MnCo2Ni12 in C2/m | vdW-DF2 | magnetization M: 0.91 μB per atom
tetragonal MnNi$_{2}$Al$_{3}$ (110) surface in P4/mmm, 4.0 Å thick film | PBEsol | magnetization M: 0.54 μB per atom
ZnCdMnNbO6 in P1 | HSE06 | magnetization M: 0.40 μB per atom
tetragonal CeAu₄Zn₂ in I4/mmm | MS-PBEl (remark: doubtful: the cell isn't fully relaxed) | magnetization M: 0.12 μB per atom
tetragonal IrRhCo$_{2}$ (100) surface in I-4m2, 5.4 Å thick film | vdW-DF-cx | magnetization M: 1.03 μB per atom
K2IrCl2Br4 in C2/m, (001) surface, 5.8 Å film | r2SCAN | magnetization M: 0.11 μB per atom
monoclinic Mn$_{3}$Fe$_{9}$CoNi$_{2}$ in Cm | r2SCAN | magnetization M: 2.62 μB per atom
rhombohedral RbTmO$_{2}$ (11-20) surface in R-3m, 3.4 Å thick film | mBEEF | magnetization M: 0.50 μB per atom